DFT results

When FeGe2 (Fmmm) is calculated with DFT (r2SCAN), the volume is 14.3 A^3/atom.
When AlTa2C MAX phase (P63/mmc, No. 194) is calculated with r2SCAN+SOC, the volume is 14.2 A^3/atom.
When BiCa3BrCl2 (P4/mmm, No. 123) is calculated with PET-OMAD-S (machine-learned potential), the volume is 30.7 A^3/atom.
We ran PET-OMAD-S (machine-learned potential) on ordered ZnS0.75Se0.25 (R3m, No. 160) and found that its volume is 20.0 A^3/atom.